First-principles data

compound; space group; method; remark; result
Au₂HgCl₃I; P1; r2SCAN; -; computed E_gap 1.32 eV
CoPSe (cobalt phosphoselenide); Pmn2₁; MACE-MPA-0 (machine-learned potential); -; lowest optical-branch frequency at the BZ center (negative for an imaginary mode) 135.4 cm⁻¹
Sc₂In₃AlN₆; C2/m; r2SCAN; -; electron band mass 0.23 m₀
Mg₂La₂Pd; I4/mmm; r2SCAN; doubtful; density of states within about 0.2 eV of the Fermi energy 0.744 states/eV per atom